{"formula": "GaAl2B3Sb6", "sg": "P3m1, no. 156", "xc": "PBEsol", "incompressibility [GPa]": 68}
{"formula": "Hf2V2Si3Ge", "sg": "Pm, no. 6", "case": "in the Hf2Ti2Si3Ge lattice", "xc": "PBE", "D(E) averaged from about 0.2 eV below to about 0.2 eV above EF [states/eV per atom]": 0.719}
{"formula": "gamma''-iron mononitride", "case": "(001)-plane biaxial strain: +1.5%, cell clamped out of plane", "xc": "PET-OMat-S (machine-learned potential)", "remark": "without LO-TO splitting", "ω_max(Γ) [cm^-1]": 581}
{"formula": "CrIn2O4", "sg": "Fd-3m", "xc": "LDA", "remark": "not the ground state; doubtful", "D(E) averaged from about 0.4 eV below to about 0.4 eV above EF [states/eV per atom]": 0.477}